Simulation summary

Compound & Case & Theory & Remark & E_B vs. free CH₃ radical, positive if bound, constant charge 0 [eV] & Binding energy (positive if bound) relative to a free CH3 radical (Fermi level at the VBM of 4H-SiC) [eV] & Binding energy (positive if bound) relative to a free CH3 radical (Fermi level at mid-gap of 4H-SiC) [eV] & Binding energy (positive if bound) relative to a free CH3 radical (Fermi level at the CBM of 4H-SiC) [eV] \\
\hline
O3≡Si• + CH₃ near the polar-face SiO₂/4H-SiC interface & 4.6 Å into the amorphous SiO2 from interface 1, the Si face, (0001), of 4H-SiC against SiO2 & HISS & one site in one model; the site was built around H, so may be tight; a lower structure may be missing; not checked against measurements & 3.96 & 1.55 & 3.39 & 3.91 \\